Computed values

ωB97M-V//r2SCAN+rVV10 predicts that H2 adsorbed on amorphous SiO2 with 4.1 OH per nm², carrying the product of O-H* + Mo(C6H6)2 → O-Mo(C6H6)(C6H6·H)* (surface cell area 1.45 nm²) (remark: not checked against measurements; one patch of a glass that a learned potential made; the precursor's own reaction is doubtful; the slab has a lower form) has an energy change on adsorption of the intact molecule (negative if bound) of -0.11 eV.